{"compound": "BiFeO₄", "space_group": "Cmmm", "system": "neutral O vacancy (V_O) (4-fold site), calculated in a cell of 24 atoms", "method": "OFR2", "remark": "doubtful: a label or description may not fit the structure that was computed", "total spin moment per cell [μB]": 18.46}
{"compound": "SrLu2O4", "space_group": "Fddd", "system": "K substituting for Sr, 1 in 4", "method": "DFT (r2SCAN)", "total spin moment per cell [μB]": 1, "maximum spin magnetic moment on a single atom [μB]": 0.129}
{"compound": "Pt₂Rh", "space_group": "I4/mmm", "system": "substitutional Ni impurity at the Rh site (Ni_Rh), on 1 of 9 sublattice sites", "method": "DFT (PBEsol)", "remark": "doubtful", "total spin moment per cell [μB]": 3.024, "maximum spin magnetic moment on a single atom [μB]": 0.816}
{"compound": "ordered Ga₀.₁₂₅Al₀.₈₇₅P₀.₃₇₅As₀.₆₂₅", "space_group": "Pm", "system": "neutral As vacancy (V_As) (site 4 of 5), calculated in a cell of 32 atoms", "method": "DFT (PBEsol)", "remark": "doubtful", "total spin moment per cell [μB]": 0.991}
{"compound": "SnS2", "space_group": "Fd-3m", "system": "Mo substituting for Sn, 1 in 16", "method": "DFT (r2SCAN)", "total spin moment per cell [μB]": 2, "maximum spin magnetic moment on a single atom [μB]": 1.454}
{"compound": "WYN₃", "space_group": "R3c", "system": "neutral Y on the W site (Y_W), calculated in a cell of 40 atoms", "method": "mBEEF", "total spin moment per cell [μB]": 3, "maximum spin magnetic moment on a single atom [μB]": 0.348}
{"compound": "Rb2AgCoCl6", "space_group": "Fm-3m", "system": "Zn substituting for Co, 1 in 4", "method": "BEEF-vdW", "total spin moment per cell [μB]": 5.003, "maximum spin magnetic moment on a single atom [μB]": 1.716}
{"compound": "ilmenite-type VCuO₃", "space_group": "R3̄", "system": "substitutional Ir impurity at the Cu site (Ir_Cu), on 1 of 8 sublattice sites", "method": "r2SCAN+D3(BJ)-ATM", "total spin moment per cell [μB]": 2, "maximum spin magnetic moment on a single atom [μB]": 0.696}